Simulation summary

Calculations on the point defect Sn$_\text{Si}$ (site 1 of 3) in Ge$_4$Si$_3$C [R3m] (on 1 of 12 sublattice sites) with vdW-DF-cx yield a mean density of states in a window of roughly ±0.4 eV centred on E$_F$ of 0.108 states/eV per atom.

With PW91, we obtain for the (11-20) surface of InGaS3 [R3c] (9.7 Å film) an E$_{vac}$ − E$_{CBM}$ of 5.4 eV.